When an O atom (bonded to 2 In, 1 Ga and 1 Zn; 3.08 Å from the defect) at an O vacancy (charge +2; the missing O was bonded to 1 Ga and 3 Zn; nearest metals Zn at 2.1 Å, Zn at 2.6 Å, Zn at 2.7 Å, Ga at 2.9 Å and In at 3.5 Å) in InGaZnO₄ in the amorphous phase is calculated with HSE06 on r2SCAN geometries (remark: such values missed their lab check; a learned potential made the glass), the quadrupole coupling C_Q of ¹⁷O is -2.92 MHz.